compound & space group & functional & result \\
\hline
TiHf2NbO8 & C2/m & LDA & shear modulus (Hill average) 98.98 GPa; Young's modulus (Hill average) 261.0 GPa; Poisson's ratio (Hill average) 0.319 \\
MoO$_3$S$_6$W$_2$ & Cmmm, no. 65 & PET-OMAD-S (machine-learned potential) & shear modulus (Hill average) 62.03 GPa; Young's modulus (Hill average) 154.2 GPa; highest zone-centre vibration of the computed cell 596.0 cm⁻¹; Poisson's ratio (Hill average) 0.243; longitudinal speed of sound in a polycrystal 6.495 km/s; transverse speed of sound in a polycrystal 3.786 km/s \\
GaInSe$_2$ & P$\bar{3}$m1, no. 164 & PET-OMat-S+D3(BJ) (machine-learned potential) & shear modulus (Hill average) 15.57 GPa; Young's modulus (Hill average) 39.74 GPa; elastic constant C11 71.93 GPa; elastic constant C12 24.35 GPa; elastic constant C13 11.81 GPa; elastic constant C33 41.24 GPa \\
BrClNa$_2$ & P4/mmm, no. 123 & PBE & shear modulus (Hill average) 12.74 GPa; Young's modulus (Hill average) 31.93 GPa; highest zone-centre vibration of the computed cell 164.7 cm⁻¹; energy of mixing from NaCl and NaBr in the Fm-3m structure 11.47 meV/atom; Poisson's ratio (Hill average) 0.253; longitudinal speed of sound in a polycrystal 3.810 km/s \\
LiCuO2 & C2/m & PBE & shear modulus (Hill average) 39.07 GPa; Young's modulus (Hill average) 100.7 GPa; Poisson's ratio (Hill average) 0.288; longitudinal speed of sound in a polycrystal 5.508 km/s; transverse speed of sound in a polycrystal 3.003 km/s; elastic Debye temperature 465.7 K \\
Ge$_3$Pd$_3$PtSi & Imm2, no. 44 & PET-OMAD-S (machine-learned potential) & shear modulus (Hill average) 37.52 GPa; Young's modulus (Hill average) 103.7 GPa; highest zone-centre vibration of the computed cell 328.1 cm⁻¹; energy of mixing from Pd4SiGe3 and Pt4SiGe3 in the I4mm structure -1.862 meV/atom; Poisson's ratio (Hill average) 0.382; longitudinal speed of sound in a polycrystal 4.345 km/s \\
C$_3$Hf$_2$Ta & I4/mmm, no. 139 & SevenNet-0 (machine-learned potential) & shear modulus (Hill average) 145.3 GPa; Young's modulus (Hill average) 372.3 GPa; elastic constant C11 462.4 GPa; elastic constant C12 252.8 GPa; elastic constant C13 131.8 GPa; elastic constant C33 588.0 GPa \\
LuNbO$_8$ScTa & P2, no. 3 & SevenNet-0 (machine-learned potential) & shear modulus (Hill average) 55.76 GPa; Young's modulus (Hill average) 149.0 GPa; highest zone-centre vibration of the computed cell 778.1 cm⁻¹; energy of mixing from Lu2TaNbO8 and Sc2TaNbO8 in the P2 structure 3.280 meV/atom; Poisson's ratio (Hill average) 0.336; longitudinal speed of sound in a polycrystal 5.702 km/s \\
GaAl3AsSb3 & R3m & PBE & shear modulus (Hill average) 30.48 GPa; Young's modulus (Hill average) 76.34 GPa; elastic constant C11 96.25 GPa; elastic constant C12 31.33 GPa; elastic constant C13 25.61 GPa; elastic constant C33 104.4 GPa \\
Hf$_3$S$_4$Si$_4$Zr & I4mm, no. 107 & PET-OMat-S+D3(BJ) (machine-learned potential) & shear modulus (Hill average) 102.8 GPa; Young's modulus (Hill average) 247.7 GPa; highest zone-centre vibration of the computed cell 413.1 cm⁻¹; energy of mixing from ZrSiS and HfSiS in the P4/nmm structure 0.324 meV/atom; Poisson's ratio (Hill average) 0.205; longitudinal speed of sound in a polycrystal 6.125 km/s \\
Ti2Cu12AlNi & Fmm2 & MACE-MPA-0 (machine-learned potential) & shear modulus (Hill average) 47.45 GPa; Young's modulus (Hill average) 127.7 GPa; highest zone-centre vibration of the computed cell 273.9 cm⁻¹; energy of mixing from TiCu6Al and TiCu6Ni in the Pmm2 structure -0.041 meV/atom; Poisson's ratio (Hill average) 0.346; longitudinal speed of sound in a polycrystal 5.084 km/s \\
Cr2MoB12 & Immm & SevenNet-0 (machine-learned potential) & shear modulus (Hill average) 116.5 GPa; Young's modulus (Hill average) 301.9 GPa; highest zone-centre vibration of the computed cell 947.4 cm⁻¹; energy of mixing from CrB4 and MoB4 in the Immm structure 41.52 meV/atom \\